Simulation summary

At the HSE06 level, the N_i defect in monoclinic HfO2 (P2_1/c) (charge +2, spin 1/2, about C1 symmetry, nucleus: Hf with 7 O at 2.03 to 2.43 Å, 3.28 Å from the atom with the most spin) (remark: the isotropic part lacks core polarization) shows a principal ¹⁷⁷Hf hyperfine value (smallest in size) of 8.86 MHz, a principal ¹⁷⁷Hf hyperfine value (middle in size) of 9.00 MHz and a principal ¹⁷⁷Hf hyperfine value (largest in size) of 12.5 MHz.